crystal; symmetry; case; theory; result
MoSiC2; P-4m2; +2% biaxial strain in the (001) plane; PBE; V/N 12.1 Å^3/atom
Hf4SSe7; Cm; +2.4% biaxial strain in the (100) plane, other dimensions held; LAK; directionally averaged hole effective mass (harmonic mean) 0.504 m0